According to HSE06 + one-dimensional multiphonon theory, Mg incorporated on the Al sublattice neighboring the H interstitial in w-aluminum nitride (total magnetization (μB): 1 for q = -1, 0 for q = -2) (remark: one charge is never the lowest (negative U); the pair isn't bound at some charges; other routes probably dominate; depends on where the coupling is taken; such values missed their lab check badly, and real capture can be far faster) has a σ_p (direct multiphonon, 300 K, q = -2) of 3.8e-21 cm², a σ_p (direct multiphonon, 150 K, q = -2) of 5e-21 cm², a σ_p (direct multiphonon, 450 K, q = -2) of 6e-21 cm², a hole trapping coefficient at 300 K via direct multiphonon emission, trap charge state -2 prior to capture of 3.6e-14 cm³/s and an E_a(σ_p) near 300 K, q = -2 before capture of 0.01 eV.
According to r2SCAN + one-dimensional multiphonon theory with HSE06 coupling, Sb incorporated on the Ga sublattice in beta-gallium oxide (Ga site with O coordination number 6 and average bond distance 2.00 Å, supercell moment 1 μB for charge +1, 0 μB for charge 0) (remark: one charge is never the lowest (negative U); from an extrapolated curve; near or past the s-wave limit, so it only shows fast capture; such values missed their lab check badly, and real capture can be far faster) has an electron capture cross-section σ_n at 300 K via direct multiphonon emission, defect charge q = +1 before capture of 4.7e-13 cm².
At the DD-r2SCAN + one-dimensional multiphonon theory with HSE06 coupling level, Al on Ge's site next to N on Ge's site in diamond-cubic Ge [Fd-3m] (net spin 1 μB at charge -1 and 0 μB at charge -2) (remark: one charge is never the lowest (negative U); the carrier changes its orbital on the way; such values missed their lab check badly, and real capture can be far faster) shows an electron capture cross-section σ_n at 300 K via direct multiphonon emission, defect charge q = -1 before capture of 5.2e-15 cm².
According to r2SCAN + one-dimensional multiphonon theory with HSE06 coupling, Zn incorporated on the Ti sublattice in anatase titanium dioxide [I4₁/amd, #141] (total magnetization (μB): 2 for q = +2, 1 for q = +1) (remark: the same atoms are lower as another defect; one charge would lose its carrier to a band; the host also self-traps holes; from an extrapolated curve; such values missed their lab check badly, and real capture can be far faster) has a σ_p (direct multiphonon, 300 K, q = +1) of 1.1e-17 cm².
According to r2SCAN + one-dimensional multiphonon theory with HSE06 coupling, C on Si's site next to Hf on Si's site in β-Si3N4 [P63/m] (net spin 1 μB at charge +1 and 0 μB at charge 0, in a metastable form at charge 0) (remark: from an extrapolated curve; such values missed their lab check badly, and real capture can be far faster) has a σ_p (direct multiphonon, 300 K, q = 0) of 5.5e-15 cm².
According to DD-r2SCAN + one-dimensional multiphonon theory with HSE06 coupling, S incorporated on the O sublattice in quartz-type germanium dioxide (total magnetization (μB): 1 for q = +1, 0 for q = 0) (remark: the same atoms are lower as another defect; such values missed their lab check badly, and real capture can be far faster) has a σ_p (direct multiphonon, 300 K, q = 0) of 4.3e-23 cm².
At the r2SCAN + one-dimensional multiphonon theory with HSE06 coupling level, a substitutional Zn atom neighboring a substitutional Zn atom in diamond cubic silicon (total magnetization (μB): 2 for q = 0, 1 for q = -1) (remark: the spin is unsure; a lower electronic state was found; from an extrapolated curve; other routes probably dominate; such values missed their lab check badly, and real capture can be far faster) shows a σ_p (direct multiphonon, 300 K, q = -1) of 4e-15 cm².
According to DD-r2SCAN + one-dimensional multiphonon theory with HSE06 coupling, Sb incorporated on the La sublattice in A-type lanthanum oxide (total magnetization (μB): 0 for q = 0, 1 for q = -1) (remark: one charge is never the lowest (negative U); from an extrapolated curve; such values missed their lab check badly, and real capture can be far faster) has an electron capture cross-section σ_n at 300 K via direct multiphonon emission, defect charge q = 0 before capture of 1.6e-18 cm².
At the r2SCAN + one-dimensional multiphonon theory with HSE06 coupling level, C incorporated on the Si sublattice neighboring the H interstitial in low quartz (silica) (spin magnetic moments of 1 and 0 μB in charge states 0 and -1, respectively, metastable in charge state 0) (remark: one charge is never the lowest (negative U); such values missed their lab check badly, and real capture can be far faster) shows an electron capture cross-section σ_n at 300 K via direct multiphonon emission, defect charge q = 0 before capture of 1.6e-14 cm².
At the DD-r2SCAN + one-dimensional multiphonon theory with HSE06 coupling level, Sn incorporated on the In sublattice neighboring a missing In atom in bixbyite indium oxide [Ia3̄, #206] (6-fold O-coordinated In site (mean distance 2.18 Å) and 6-fold O-coordinated In site (mean distance 2.19 Å), total magnetic moment 1 μB for q = -1 and 0 μB for q = -2, metastable configuration for q = -2) (remark: one charge is never the lowest (negative U); such values missed their lab check badly, and real capture can be far faster) shows an electron capture cross-section σ_n at 300 K via direct multiphonon emission, defect charge q = -1 before capture of 6.3e-17 cm².
At the DD-r2SCAN + one-dimensional multiphonon theory with HSE06 coupling level, a Si-on-C antisite defect neighboring the O interstitial in 4H-silicon carbide (at the h site of C, total magnetic moment 0 μ_B for q = +2 and 1 μ_B for q = +1, metastable configuration for q = +1) (remark: one charge is never the lowest (negative U); depends on where the coupling is taken; such values missed their lab check badly, and real capture can be far faster) shows a σ_p (direct multiphonon, 300 K, q = +1) of 5.6e-18 cm².
At the HSE06 + one-dimensional multiphonon theory level, C incorporated on the O sublattice neighboring a missing O atom in monoclinic hafnium oxide [P2₁/c, #14] (4-fold Hf-coordinated O site (mean distance 2.20 Å) and 4-fold Hf-coordinated O site (mean distance 2.20 Å), total magnetic moment 1 μB for q = -1 and 0 μB for q = -2, metastable configuration for q = -1) (remark: such values missed their lab check badly, and real capture can be far faster) shows an electron capture cross-section σ_n at 300 K via direct multiphonon emission, defect charge q = -1 before capture of 2.7e-17 cm², an electron capture cross-section σ_n at 150 K via direct multiphonon emission, defect charge q = -1 before capture of 4.4e-18 cm², an electron capture cross-section σ_n at 450 K via direct multiphonon emission, defect charge q = -1 before capture of 6.9e-17 cm², an electron trapping coefficient at 300 K via direct multiphonon emission, trap charge state -1 prior to capture of 2.5e-10 cm³/s and an activation energy of the electron capture cross-section near 300 K, charge state -1 of 0.06 eV.
According to HSE06 + one-dimensional multiphonon theory, a vacancy of O in rhombohedral LaAlO3 [R-3c] (net spin 1 μB at charge +1 and 0 μB at charge 0) (remark: such values missed their lab check badly, and real capture can be far faster) has an electron capture cross-section σ_n at 300 K via direct multiphonon emission, defect charge q = +1 before capture of 2e-14 cm², an electron capture cross-section σ_n at 150 K via direct multiphonon emission, defect charge q = +1 before capture of 2.7e-14 cm², an electron capture cross-section σ_n at 450 K via direct multiphonon emission, defect charge q = +1 before capture of 1.9e-14 cm², an electron trapping coefficient at 300 K via direct multiphonon emission, trap charge state +1 prior to capture of 3.1e-07 cm³/s and an activation energy of the electron capture cross-section near 300 K, charge state +1 of 0.00 eV.
According to HISS + one-dimensional multiphonon theory with HSE06 coupling, F incorporated on the As sublattice in zinc-blende gallium arsenide [F4̄3m, #216] (total magnetization (μB): 0 for q = +2, 1 for q = +1) (remark: one charge is never the lowest (negative U); such values missed their lab check badly, and real capture can be far faster) has a σ_p (direct multiphonon, 300 K, q = +1) of 8.2e-17 cm².
At the DD-r2SCAN + one-dimensional multiphonon theory with HSE06 coupling level, interstitial H in Cu2O [Pn-3m] (net spin 0 μB at charge +1 and 1 μB at charge 0, in a metastable form at charge 0) (remark: one vibration describes it poorly; from an extrapolated curve; near or past the s-wave limit, so it only shows fast capture; such values missed their lab check badly, and real capture can be far faster) shows an electron capture cross-section σ_n at 300 K via direct multiphonon emission, defect charge q = +1 before capture of 7.6e-13 cm².
According to HSE06 + one-dimensional multiphonon theory, a missing Ga atom neighboring the F interstitial in wurtzite gallium nitride [P6₃mc, #186] (total magnetization (μB): 1 for q = +1, 2 for q = 0) (remark: the spin is unsure; may be a broken-symmetry spin state; the same atoms are lower as another defect; such values missed their lab check badly, and real capture can be far faster) has a σ_p (direct multiphonon, 300 K, q = 0) of 2.2e-16 cm², a σ_p (direct multiphonon, 150 K, q = 0) of 1.4e-16 cm², a σ_p (direct multiphonon, 450 K, q = 0) of 3.1e-16 cm², a hole trapping coefficient at 300 K via direct multiphonon emission, trap charge state 0 prior to capture of 2.2e-09 cm³/s and an E_a(σ_p) near 300 K, q = 0 before capture of 0.02 eV.